| Crystal | System | Theory | Remark | Result |
|---|---|---|---|---|
| polar orthorhombic (Pca21) ZrO₂ with S on 6.25% of the anion sites | polarization flipped uniformly in a stress-free Zr₃₂O₆₀S₄ cell, polar layers and nonpolar spacers trading roles | r2SCAN+rVV10 | - | saddle-point volume per cation site 36.48 Å³; calculated bandgap (at the transition state) 2.8 eV |
| intermediate of the gas-phase silylation Pt(CH3)2(cod) + SiH2Cl2 → Pt(SiHCl2)(CH3)(cod) + CH4 | singlet, whose only reacting bonds are the old Pt-C and the new Pt-Si; cod: 1,5-cyclooctadiene | ωB97M-V//ωB97X-D3(BJ) | not checked against measurements | enthalpy at 298 K with respect to the infinitely separated reactants -26.4 kJ mol⁻¹ |
| the reaction SiH3CH3* → SiH2CH3* + H* on Si-terminated tetragonal MoSi2(112) precovered with 3.6 (Cp) per nm² | 1.65 nm² cell | rev-vdW-DF2 | the layer rearranges into a higher form than its reference, and a lower one may exist; the search may have missed a lower arrangement of the layer | Si-H bond length in the transition state (breaking bond) 2.13 angstrom; abs(ν_imag) at the TS, rigid slab 160 1/cm; net charge on the adsorbate at the saddle point (Bader partitioning) -0.36 e; ZPE correction to the forward barrier -0.06 eV |
| ZrO₂ (polar orthorhombic, No. 29) doped with Sc and Mo on 12.5% and 6.25% of the cation sites respectively | at zero stress, single quasirandom Zr₂₆Sc₄Mo₂O₆₄ supercell without domain walls, tensor axes: 1 long axis, 3 along P (P = 0 in fluorite) | r2SCAN+rVV10 | not checked against measurements | elastic modulus C11 309 GPa; elastic modulus C22 349 GPa; elastic modulus C33 356 GPa; elastic modulus C23 110 GPa; elastic modulus C13 83 GPa; elastic modulus C12 110 GPa |